DFT results

Crystal, Case, Method, Remark, "log10(r_net / s⁻¹) per site at 150 °C, competing reactions neglected", "log10(r_net / s⁻¹) per site at 250 °C, competing reactions neglected", "log10(r_net / s⁻¹) per site at 350 °C, competing reactions neglected", "log10(r_net / s⁻¹) per site at 450 °C, competing reactions neglected"
amorphous SiO2 with 4.1 OH per 100 Å² of surface, "reaction FC6H4NH2 → C6H5FN* + H* (by N-H scission, opening one of the surface's Si-O bonds), 1.45 nm² slab cell, gas phase at 10 Pa", transition-state theory on optB88-vdW//r2SCAN+rVV10, "r2SCAN+rVV10 missed its lab check on sticking probabilities; one patch of a glass that a learned potential made; the product can fall back, so it assumes a further step that takes 1 s; the slab has a lower form; with estimated vibrations", -9.1, -9.2, -10.0, -10.7